First-principles data

## MgPbSeTe (R3m)
LDA results
remark: without LO-TO splitting
maximum zone-center phonon frequency (no LO-TO splitting): 212 cm-1

## ordered In₀.₅Ga₀.₅S (P6₃mc)
PBE+D3(BJ) results
remark: without LO-TO splitting
maximum zone-center phonon frequency (no LO-TO splitting): 329 cm-1

## HfZr₂N₃ (I4/mmm)
SevenNet-l3i5 (machine-learned potential) results
remark: without LO-TO splitting
maximum zone-center phonon frequency (no LO-TO splitting): 497 cm-1

## Cd₂HgSeTe₂ (P3m1)
LDA results
remark: without LO-TO splitting
maximum zone-center phonon frequency (no LO-TO splitting): 174 cm-1